DFT results

[PET-OMat-S (machine-learned potential)] ordered Al0.75Ga0.25P (P-43m), under biaxial strain of -1.6% in the (111) plane: volume = 20 Å³ per atom
[EAM (force field)] Fe4Co3Ni (Pmm2): bulk modulus = 147 GPa